Simulation summary

LDA gives TaMoN2 in Pmm2 (Pmm2 order with 33% unlike pairs) (remark: doubtful: it includes the strain energy of another functional's geometry) a total energy with respect to the Pmm2 configuration with 17% unlike-atom pairs of 0.739 meV per atom.